1. borosilicate glass (BSG) with 4 B atoms per 15 Si atoms (Si<sub>30</sub>B<sub>8</sub>O<sub>72</sub> cell), reaction B-O + HCl → B-Cl + H-O of one molecule with one B-O bond, for cleavage of an individual 1.37 Å B–O bond chosen for a low-lying transition state, target B bearing 3 O, departing O shared by 1 B and 1 Si, bridging angle 130°: r2SCAN on r2SCAN+rVV10 geometries (remark: the same calculation in r2SCAN+rVV10 missed its lab check on reaction energies; the glass is a bond-switching model; the attacked bond doesn't fully break) overall reaction energy from the free gas molecule and guest-free glass to the product (negative if downhill) 0.35 eV
2. elementary step SiH<sub>2</sub>Cl<sub>2</sub>* → SiHCl<sub>2</sub>* + H* on the Co/Si-terminated CoSi(100) surface precovered by 2.6 acac nm⁻², 1.56 nm² cell, acac: acetylacetonate: rev-vdW-DF2 (remark: not checked against measurements; it may split as it lands) energy of reaction with all species adsorbed separately -0.68 eV
3. reaction Al(N(CH3)2)Cl* → Al(N(CH3)2)* + Cl* on Al/Cu-terminated η2-CuAl(001) (axes b < c < a): rev-vdW-DF2 (remark: this method puts whole depositions too far uphill) energy of reaction with all species adsorbed separately 0.22 eV
4. Al(CH<sub>3</sub>O)(CH<sub>3</sub>)<sub>2</sub>(ads) → Al(CH<sub>3</sub>)<sub>2</sub>(ads) + CH<sub>3</sub>O(ads) on Al-terminated ZrAl3-type ZrAl<sub>3</sub>(110): optB88-vdW//rev-vdW-DF2 (remark: this method puts whole depositions too far uphill) energy of reaction with all species adsorbed separately 0.22 eV
5. breakup of surface-bound Mo(C<sub>6</sub>H<sub>6</sub>) into surface-bound Mo and C<sub>6</sub>H<sub>6</sub> fragments on (321)-oriented molybdenum predosed with oxygen to a surface density of 16.2 atoms/nm², cell cross-section 1.11 nm^2: optB88-vdW//rev-vdW-DF2 (remark: this method puts whole depositions too far uphill; an adsorbed state may be short-lived) energy of reaction with all species adsorbed separately 1.79 eV
6. HfNF<sub>3</sub>* dissociation to HfF<sub>3</sub>* and N* on HfN(100) with mixed Hf/N termination: RPBE//rev-vdW-DF2 (remark: this method puts whole depositions too far uphill) energy of reaction with all species adsorbed separately 2.42 eV
7. elementary step AlClI* + * → AlCl* + I* on NiAl(100) with Al termination: rev-vdW-DF2 (remark: this method puts whole depositions too far uphill) energy of reaction with all species adsorbed separately -0.65 eV
8. the reaction cod* + O* → cyclo[CCH2CH2CHCHCH2CH2CH]* + OH* on Rh(100), cod: 1,5-cyclooctadiene: RPBE//rev-vdW-DF2 (remark: not checked against measurements) energy of reaction with all species adsorbed separately -0.35 eV
9. the reaction (EtCp)* → cyclo[C(CH2CH2)CHCHCHCH]* + H* on Ir(100): rev-vdW-DF2 (remark: not checked against measurements) energy of reaction with all species adsorbed separately -0.48 eV
10. decomposition step of surface-bound cyclic CH(SiCl<sub>3</sub>)CHCHCHCH to cyclic CH(SiCl<sub>2</sub>)CHCHCHCH plus adsorbed Cl on Si/Ti-terminated Ti<sub>5</sub>Si<sub>3</sub>(0001): RPBE//rev-vdW-DF2 (remark: not checked against measurements; the program warned about an electronic state) energy of reaction with all species adsorbed separately -2.07 eV
11. La<sub>2</sub>Si<sub>2</sub>O<sub>7</sub> in non-crystalline form, reaction La-O + HBr → La-Br + H-O of one molecule with one La-O bond, at one typical 2.64 Å bond of the attacked LaO8 unit, leaving-group O attached to 1 Si and 3 La, its other bonds at 94°, 98° and 113° to this one: r2SCAN+rVV10 (remark: this method missed its lab check on reaction energies; a learned potential made the glass; other bonds change too; the search is unsure in glasses with a metal; the molecule falls apart with no barrier; the attacked bond doesn't fully break) overall reaction energy from the free gas molecule and guest-free glass to the product (negative if downhill) 0.04 eV
12. surface reaction SiHCH<sub>3</sub>_ads → CH<sub>3</sub>_ads + SiH_ads on Mo<sub>5</sub>Si<sub>3</sub>(110), Si termination: optB88-vdW//rev-vdW-DF2 (remark: not checked against measurements) energy of reaction with all species adsorbed separately 0.24 eV
13. LaAlO<sub>3</sub> in non-crystalline form, reaction La-O + H2 → La-H + H-O of one molecule with one La-O bond, one bond selected for low product energy, r = 2.22 Å, CN(attacked La) = 6 O, CN(leaving O) = 3 La, angles to the bond at the leaving atom 118° and 127°: rev-vdW-DF2 on r2SCAN+rVV10 geometries (remark: the same calculation in r2SCAN+rVV10 missed its lab check on reaction energies; a learned potential made the glass; the search is unsure in glasses with a metal; the attacked bond doesn't fully break) overall reaction energy from the free gas molecule and guest-free glass to the product (negative if downhill) -0.03 eV
14. reaction NiHCl* + H* → NiCl* + H<sub>2</sub>* on the Ni(111) surface: RPBE//rev-vdW-DF2 (remark: this method puts whole depositions too far uphill) energy of reaction with all species adsorbed separately 0.90 eV
15. the reaction Ta(CH3O)4(NH3)* → Ta(CH3O)3(NH3)* + CH3O* on N-terminated ε-TaN(10-11): optB88-vdW//rev-vdW-DF2 (remark: this method puts whole depositions too far uphill) energy of reaction with all species adsorbed separately -0.49 eV
16. otherwise adsorbate-free AlAs(110) surface, reaction C(CH3)3* → H* + CH2C(CH3)2(g) (β-hydride elimination; the group's β H atom goes to the Al atom that bore the alkyl) at two bonded surface atoms (Al-C(CH3)3 and bare As), periodic surface cell, 1.36 nm²: HSE06-D3(BJ)//r2SCAN+rVV10 (remark: not checked against measurements) E<sub>rxn</sub> to fully separated products 1.30 eV, reaction energy, final state = products on the surface before desorption 0.87 eV, desorption energy of the gaseous product 0.43 eV